Computed values

r²SCAN run on Fe2Si (P-62m, no. 189) finished: density = 6.71 g/cm³; vs measured: Fe2Si (phase not stated): density = 7 g/cm³
r²SCAN run on BaSn2IF5 (Pmma, no. 51) finished: density = 5.36 g/cm³
r2SCAN+U run on WO(PO4) (Pna21, no. 33) finished: density = 4.99 g/cm³
r²SCAN run on Y2Co4Ge3P (P4mm, no. 99) finished: density = 7.28 g/cm³
r²SCAN run on Sr2Au3SnGe4 (P-4m2, no. 115) finished: density = 8.68 g/cm³
r²SCAN run on CaLa5 (P4/mmm, no. 123) finished: density = 5.16 g/cm³
r2SCAN+rVV10 run on C10H8AgN3O2 (P2/c, no. 13) finished: density = 2.19 g/cm³
r2SCAN+rVV10 run on In4SeS3 (Pmn21, no. 31) (remark: elastically unstable) finished: density = 4.36 g/cm³
r²SCAN run on La3AuGa3Ge2 (P-62m, no. 189) finished: density = 7.68 g/cm³
r²SCAN run on CaIrO3 (R-3c) finished: density = 8.09 g/cm³
r²SCAN run on Na3La2(BO3)3 (Amm2) finished: density = 4.09 g/cm³
r²SCAN run on BiScO3 (Pcca) finished: density = 6.63 g/cm³
r2SCAN+rVV10 run on C7H13BF3N (P21/m, no. 11) finished: density = 1.56 g/cm³
r2SCAN+rVV10 run on AgIn3Te4 (P-4m2, no. 115) finished: density = 5.36 g/cm³
r²SCAN run on Ag5TeO6 (C2/m, no. 12) (remark: elastically unstable) finished: density = 7.79 g/cm³
r²SCAN run on Ni3Pd7 (C2/m, no. 12) finished: density = 11 g/cm³
r²SCAN run on LaNi2Ga2 (P4/nmm, no. 129) (remark: elastically unstable) finished: density = 7.58 g/cm³
r²SCAN run on La3YMg2 (P2/m, no. 10) finished: density = 4.61 g/cm³
r2SCAN+rVV10 run on Cs2Se (Fdd2, no. 43) finished: density = 4.14 g/cm³; vs measured: Cs2Se (phase not stated): density = 4.39 g/cm³ (pycnometric)
r2SCAN+rVV10 run on SrPd2F6 (C2/m, no. 12) finished: density = 4.90 g/cm³
r2SCAN+rVV10 run on Ba2Ca2P2Se (I4/mmm, no. 139) finished: density = 3.59 g/cm³
r2SCAN+rVV10 run on BaRh (R-3m, no. 166) finished: density = 5.66 g/cm³
r²SCAN run on La5Ru2Zn (I4/mcm, no. 140) finished: density = 7.18 g/cm³
r²SCAN run on Ba2NbVS6 (C2/m) finished: density = 4.39 g/cm³
r²SCAN run on Ba4Sr (R-3m, no. 166) finished: density = 3.23 g/cm³
r2SCAN+rVV10 run on InGeF3 (P21/m, no. 11) finished: density = 4.48 g/cm³
r²SCAN run on Bi3SnO7 (C2221) finished: density = 8.85 g/cm³
r²SCAN run on Sr2Au3InSn4 (P-4m2, no. 115) finished: density = 8.73 g/cm³
r²SCAN run on Hf4C2Te (R-3m) finished: density = 12 g/cm³
r2SCAN+U run on NiFeF4 (Pnc2, no. 30) finished: density = 4.56 g/cm³
r²SCAN run on La2NiPd4Ga3 (P-4m2) finished: density = 8.46 g/cm³
r²SCAN run on SrPd2In2 (I4/mmm, no. 139) finished: density = 7.47 g/cm³